Computed values

r2SCAN+U and HSE06 run on GdMnGe2O7 (Cmme) finished: frequency of the highest polar LO mode = 862 cm-1
DFT (r2SCAN) run on BaPbGeO4 (P2_12_12_1) finished: frequency of the highest polar LO mode = 790 cm-1
r2SCAN and HSE06 run on KGd(CO3)F2 (Fddd) finished: frequency of the highest polar LO mode = 1536 cm-1
r2SCAN and r2SCAN+rVV10 run on PdSiTe3 (C2/m) finished: frequency of the highest polar LO mode = 389 cm-1
r2SCAN and HSE06 run on Ca2RuF8 (C2/m) finished: frequency of the highest polar LO mode = 731 cm-1
r2SCAN+U and HSE06 run on Na2Mn2O3 (P4_32_12) finished: frequency of the highest polar LO mode = 640 cm-1
DFT (r2SCAN) run on AgAlSiO4 (I-4) finished: frequency of the highest polar LO mode = 1069 cm-1
DFT (r2SCAN) run on CaBi2Ta2O9 (Cmc2_1) finished: frequency of the highest polar LO mode = 900 cm-1
DFT (r2SCAN) run on Ba2NdSbO6 (R-3) finished: frequency of the highest polar LO mode = 697 cm-1
r2SCAN and r2SCAN+rVV10 run on C2H3CuN4 (P2_1/c) finished: frequency of the highest polar LO mode = 3562 cm-1
DFT (r2SCAN) run on Cu2ZnO4 (I41/amd) finished: frequency of the highest polar LO mode = 707 cm-1
DFT (r2SCAN) run on AgHgPS4 (Pc) finished: frequency of the highest polar LO mode = 550 cm-1
DFT (r2SCAN) run on pyrochlore Pt2In2O7 finished: frequency of the highest polar LO mode = 723 cm-1
DFT (r2SCAN) run on K2In2B2P4O16(OH)2 (P-1) finished: frequency of the highest polar LO mode = 3729 cm-1
r2SCAN and HSE06 run on Cu3(PO4)2 (P-1) finished: frequency of the highest polar LO mode = 1204 cm-1
r2SCAN and r2SCAN+rVV10 run on SnGe2Se3 (P3m1) finished: frequency of the highest polar LO mode = 202 cm-1
DFT (r2SCAN) run on ScAlO3 (P2_1/m) finished: frequency of the highest polar LO mode = 905 cm-1
DFT (r2SCAN) run on Li16Ta2ON8 (R-3) finished: frequency of the highest polar LO mode = 837 cm-1
DFT (r2SCAN) run on ScNb3(PO4)6 (R3) finished: frequency of the highest polar LO mode = 1299 cm-1
DFT (r2SCAN) run on LaMgON (Pca2_1) finished: frequency of the highest polar LO mode = 658 cm-1
r2SCAN+U and HSE06 run on CaMn4Si5O15 (P-1) finished: frequency of the highest polar LO mode = 1128 cm-1
r2SCAN+U and HSE06 run on VO2 (Pbca) finished: frequency of the highest polar LO mode = 893 cm-1
r2SCAN and r2SCAN+rVV10 run on BiScS2 (P1) finished: frequency of the highest polar LO mode = 384 cm-1
DFT (r2SCAN) run on BaCdO2 (Pnma) finished: frequency of the highest polar LO mode = 483 cm-1